Simulation summary

Compound	Symmetry	Case	Method	Remark	Result
bare tungsten(110)	-	reaction Hf(NMe2)4 → C8H23HfN4* + H* (by C-H scission; Hf(NMe2)4 = tetrakis(dimethylamido)hafnium) at a full inhibitor layer of 3-hexyne (bound by hexyne → C6H9* + ½ H2; 3.4 per nm²), less one molecule per cell,, supercell area 1.48 nm², p<sub>gas</sub> = 10 Pa	transition-state theory on rev-vdW-DF2//r2SCAN+rVV10	not checked against measurements; with estimated vibrations	Arrhenius activation energy at 250 °C, relative to the adsorbed state 0.60 eV; common logarithm of the forward reaction rate coefficient (per second, from the adsorbed state) at 250 °C 2.7; log10 of the reverse rate constant in s⁻¹ at 250 °C 7.0; base-10 logarithm of the reactive sticking coefficient, 250 °C -10.5
gaseous W(NtBu)⁻	-	anion of: (tert-butylimido)tungsten	ωB97M-V//ωB97X-D3(BJ)	-	spin multiplicity of the ground state 4
atomic S adsorbed on clean Si(100)-p(2×2) with buckled dimers	-	areal density of adsorbates: 0.85 nm⁻²	r2SCAN+rVV10	this method missed its lab check	adsorption energy, defined as E(adsorbate/surface) − E(surface) − E(free adsorbate) -4.98 eV
gaseous RhCl(CO)3	-	name: tricarbonylchlororhodium	ωB97X-D3(BJ)	-	largest ∠C–Rh–Cl 180 °
decomposition of surface-bound SiH<sub>2</sub>Cl to surface-bound SiHCl and hydrogen adatom on Mo(111)	-	-	harmonic transition-state theory on RPBE//rev-vdW-DF2	only an estimate, as no saddle converged; a reactant or product has no intact minimum; further bonds break past the saddle	log10 of the forward rate constant in s⁻¹ at 200 °C 11.4; log10 of the forward rate constant in s⁻¹ at 300 °C 11.7; log10 of the forward rate constant in s⁻¹ at 400 °C 12.0
cubic yttrium oxide	Ia-3	Va<sub>O</sub>, charge -1, spin 1/2, about C1 symmetry, nucleus: Y with 6 O at 2.25 to 2.34 Å, 3.85 Å from the atom with the most spin	r2SCAN on HSE06 geometries	-	∫(ρ↑ − ρ↓) dV over the atom's Voronoi cell 0.076 electrons
elementary step CN_ads → C<sub>ads</sub> + N_ads at the Si-terminated NiSi<sub>2</sub>(111) surface	-	-	r2SCAN+rVV10//rev-vdW-DF2	the same calculation in rev-vdW-DF2 missed its lab check; the surface itself rearranges; a much lower path may exist	E<sub>a</sub> from the adsorbed reactant 3.20 eV
CHCHCH* → C<sub>2</sub>H<sub>2</sub>* + CH* on Si-terminated PtSi(011) (b < a < c)	-	-	r2SCAN+rVV10//rev-vdW-DF2	not checked against measurements; the surface itself rearranges	surface reaction energy ΔE, each adsorbate in its own cell 1.31 eV
4H-silicon carbide	-	O<sub>C</sub>, 4H, q = 0, C site (4 × Si at 1.89 Å)	r2SCAN	such values missed their lab check; the frozen core may make Si's shifts 10 to 20% too large	defect-induced change in the 2p binding energy of one silicon atom 4.6 Å from the center of the defect (initial-state model, relative to the perfect crystal) 0.18 eV
non-crystalline In–Ga–Zn oxide with [In]:[Ga]:[Zn] = 1:2:1	-	Zn atom (bonded to 4 O at 1.88 to 2.09 Å), non-defective cell, melt-quench realization 1	r2SCAN with semicore states	such values missed their lab check; a learned potential made the glass	⁶⁷Zn quadrupolar coupling constant C_Q 52.2 MHz
Co on Hf's site in free-standing monolayer 1T-HfS2	-	-	HSE06	such sites, shapes and spins missed their lab check	shortest Co–S bond length, charge state -2 2.56 Å; Bader charge of Co for the defect in charge state -2 1.08 e
oxygen vacancy with incorporated sulfur near the interface between amorphous Al<sub>2</sub>O<sub>3</sub> and the amorphous InGa<sub>3</sub>Zn<sub>2</sub>O<sub>8</sub> beneath it	-	0.3 Å into the a-InGa<sub>3</sub>Zn<sub>2</sub>O<sub>8</sub> from interface 1	HISS	one site in one model; includes a wider rearrangement of the stack; the same calculation in HSE06 missed its lab check	(+2/0) charge transition level above the a-InGa<sub>3</sub>Zn<sub>2</sub>O<sub>8</sub> VBM 2.34 eV
the aqueous cleavage of the Si-N bond of SiCl(OH)2-NHSiH3 (a cluster model of nitride with leftover Cl) by OH⁻	-	3 further explicit waters, etchant at 1 mol/L, associative path	ωB97M-V/SMD//B3LYP-D4	this method missed its lab check	G<sub>rel</sub> of the reactant complex (RC) at 25 °C, with the infinitely separated reactants set to zero -21.4 kJ/mol; Gibbs energy of activation for TS1 measured from the separated reactants (Si-O formation and H transfer, 25 °C) 36.2 kJ/mol; free energy of the adduct intermediate relative to the isolated reactants at 25 °C -30.9 kJ/mol; ΔG<sub>TS2</sub> (Si-N breaking + 2 H transfers, T = 25 °C, relative to the free reactants) 45.4 kJ/mol; relative free energy of the product complex (PC) at 25 °C, with the sum of the isolated reactants set to zero -49.6 kJ/mol
alpha-quartz SiO2	P3221	As on Si's site next to a vacancy of O, net spin 1 μB at charge 0 and 0 μB at charge -1	HISS + one-dimensional multiphonon theory with HSE06 coupling	depends on where the coupling is taken; such values missed their lab check badly, and real capture can be far faster	direct nonradiative multiphonon electron capture cross section at T = 300 K, initial charge state 0 6.3e-16 cm²
unimolecular gas-phase decomposition of Fe(CO)<sub>3</sub>(PH<sub>3</sub>) to Fe(CO)<sub>3</sub> + PH<sub>3</sub>	-	-	PBE0-D3(BJ)//ωB97X-D3(BJ)	not checked against measurements; a ground state's spin is unsure	D_0 1.22 eV
non-crystalline In–Ga–Zn oxide with [In]:[Ga]:[Zn] = 2:1:1	-	O atom (bonded to 2 In and 1 Zn; to 2 In, 1 Ga and 1 Zn without the defect; 2.89 Å from the defect) at interstitial H (charge -1; as H on metal; nearest metals Zn at 1.6 Å, In at 2.1 Å, Ga at 2.7 Å, Zn at 2.8 Å and In at 3.2 Å)	r2SCAN	such values missed their lab check; a learned potential made the glass; usually not the lowest form at this charge	¹⁷O quadrupole coupling C_Q (eQV_zz/h) 2.59 MHz; EFG asymmetry parameter η 0.40
breaking of the Si-O bond in a cluster model of SiO<sub>2</sub>, SiF<sub>3</sub>-OSi(OH)<sub>3</sub>, on reaction with H<sub>2</sub>PO<sub>4</sub>⁻ in the aqueous phase	-	3 additional explicit water molecules, 1 M etchant, associative mechanism	ωB97M-V/SMD//B3LYP-D4	this method missed its lab check	Gibbs free energy of activation ΔG‡ at 25 °C for the greatest climb from the reactants or any previously reached minimum 35.1 kJ/mol; log10 k (Eyring, per bond, k in s⁻¹, 25 °C, 1 M etchant) 6.6
amorphous In-Ga-Zn oxide (In:Ga:Zn = 1:1:2)	-	O atom (bonded to 2 In and 2 Zn; 3.92 Å from the defect) at an O vacancy (charge +2; the missing O was bonded to 3 In and 1 Zn; nearest metals In at 2.1 Å, In at 2.2 Å, Zn at 2.4 Å, In at 2.8 Å and Zn at 3.5 Å)	HSE06 on r2SCAN geometries	such values missed their lab check; a learned potential made the glass; includes a lasting rearrangement of the glass; the sign means little, as η is near 1	¹⁷O quadrupole coupling C_Q (eQV_zz/h) -2.53 MHz
OH-terminated a-MoO<sub>3</sub> (4.1 OH/nm²) as a model for molybdenum native oxide	-	reaction Hf(OiPr)4 → Hf(OiPr)3* + OiPr* (Hf(OiPr)4 = tetraisopropoxohafnium), cell footprint 1.46 nm²	optB88-vdW//r2SCAN+rVV10	r2SCAN+rVV10 missed its lab check on barriers; from a constrained structure, not a true saddle; includes a rearrangement of the surface; one patch of a glass that a learned potential made	activation barrier relative to the adsorbed state 0.36 eV
amorphous In-Ga-O with In:Ga = 1:5	-	Ga atom (bonded to 5 O at 1.83 to 2.04 Å), non-defective cell, melt-quench realization 1	LAK on r2SCAN geometries	such values missed their lab check; a learned potential made the glass	⁷¹Ga NMR quadrupolar coupling parameter C_Q -25.4 MHz
an isolated pair of neutral La and Os atoms	-	lowest electronic state found, spin-unrestricted	scalar-relativistic r2SCAN	-	N↑ − N↓ at 1.5 Å separation 1; N↑ − N↓ at 1.6 Å separation 1; N↑ − N↓ at 1.8 Å separation 1; N↑ − N↓ at 2 Å separation 1
niobium disilicide (NbSi<sub>2</sub>)	P6<sub>2</sub>22	Nb–Si vacancy pair	RPBE	the same calculation in r2SCAN missed its lab check on diffusion in compounds; a lower path may exist	activation energy for migration within the ab plane 2.33 eV; activation energy for diffusion in the basal plane (formation + migration), stoichiometric crystal at 300 °C 6.58 eV; E<sub>m</sub> along c 2.33 eV; activation energy for diffusion along c (formation + migration), stoichiometric crystal at 300 °C 6.58 eV
SiCl<sub>4</sub> adsorbed on the β-Si<sub>3</sub>N<sub>4</sub>(0001) surface bearing 6.0 Cl and 6.0 NH groups per nm²	-	undissociated, 0.67 molecules/nm²	CCSD(T)-corrected RPA+rSE//r2SCAN+rVV10	not checked against measurements	adsorption energy, defined as E(adsorbate/surface) − E(surface) − E(free adsorbate) -0.32 eV
ZrO<sub>2</sub> (polar orthorhombic Pca2₁) doped with Nd on 6.25% of the cation sublattice and charge-balanced by vacancies on 1.56% of O sites	-	one Zr<sub>30</sub>Nd<sub>2</sub>O<sub>63</sub> quasi-random supercell as a single-domain (001) film, equibiaxial strain of +2%, Voigt axes set with 1 on the long axis and 3 on the polarization vector counted from the fluorite structure	PBEsol	not checked against measurements	piezoelectric constant e<sub>33</sub> -2.14 C m⁻²; piezoelectric constant e<sub>31</sub> -2.75 C m⁻²; piezoelectric constant e<sub>32</sub> -2.10 C m⁻²; piezoelectric constant e<sub>15</sub> -0.57 C m⁻²; piezoelectric constant e<sub>24</sub> 0.55 C m⁻²